Calculated properties

compound	symmetry	theory	result
InAlO<sub>3</sub>	P2<sub>1</sub>/m, monoclinic	GGA-PBEsol	minimum optical phonon frequency ω<sub>min</sub> at the Γ point (imaginary modes negative) 82.47 1/cm; mean clamped-ion dielectric constant 3.554; polarization-averaged long-wavelength refractive index 1.885
CaNb<sub>2</sub>Ru<sub>3</sub>	P4/mmm, tetragonal	r²SCAN	formation enthalpy -0.2 eV/atom